Simulation summary

PdGeSe4 in P2/m, (100)-plane biaxial strain: +3% by r²SCAN+D3(BJ) => largest Ge–ligand distance in the first coordination shell 2.590 angstrom, strain perpendicular to the (100) plane -3.553 %
Rh5Ge in C2/m, at 6 GPa by r²SCAN => largest Ge–ligand distance in the first coordination shell 2.689 angstrom, (V − V0)/V0 -2.188 %
AgGe2Te3 in C2/c, (010)-plane biaxial strain: +2% by r²SCAN => largest Ge–ligand distance in the first coordination shell 3.022 angstrom, strain perpendicular to the (010) plane -1.624 %
Ag6Ge2O7 in P21, -1% uniaxial strain parallel to [001] by HSE06 => largest Ge–ligand distance in the first coordination shell 1.795 angstrom, average transverse strain 0.384 %
SnSi4Ge4C in Cm, +2.25% biaxial strain in the (100) plane by r²SCAN => largest Ge–ligand distance in the first coordination shell 2.640 angstrom, strain perpendicular to the (100) plane -0.860 %
Ba2GeSe4 in P21/m, (100)-plane biaxial strain: +3% by r²SCAN => largest Ge–ligand distance in the first coordination shell 2.371 angstrom, strain perpendicular to the (100) plane -3.389 %
FeCo3Ge in Cmcm by r²SCAN => largest Ge–ligand distance in the first coordination shell 2.469 angstrom
Co3Ni3GeSi5 in Pmm2 by PBEsol => largest Ge–ligand distance in the first coordination shell 2.864 angstrom
TiSi2-type titanium digermanide, +1% uniaxial strain parallel to [100] by r²SCAN => largest Ge–ligand distance in the first coordination shell 2.937 angstrom, average transverse strain -0.135 %
CGeSi3 in C2/m, at 8 GPa by PBEsol => largest Ge–ligand distance in the first coordination shell 2.034 angstrom, (V − V0)/V0 -6.333 %
Sn2Ge2SeTe3 in Pm, -0.8% uniaxial strain parallel to [010] by r²SCAN+rVV10 => largest Ge–ligand distance in the first coordination shell 2.785 angstrom, average transverse strain 0.346 %
RuNi3Ge2Si2 in Amm2, +2% uniaxial strain along [010] by r²SCAN => largest Ge–ligand distance in the first coordination shell 2.798 angstrom, average transverse strain -0.765 %
Ag2YGaGeO6 in C2, at 6 GPa by HSE06 => largest Ge–ligand distance in the first coordination shell 1.937 angstrom, (V − V0)/V0 -7.387 %
ε1-copper germanide in Pmmn by r²SCAN => largest Ge–ligand distance in the first coordination shell 2.668 angstrom
InGe2Te3 in Immm by r²SCAN => largest Ge–ligand distance in the first coordination shell 3.053 angstrom
LaPtGe2 in Cmcm, +1.2% uniaxial strain along [010] by r²SCAN => largest Ge–ligand distance in the first coordination shell 2.548 angstrom, average transverse strain -0.428 %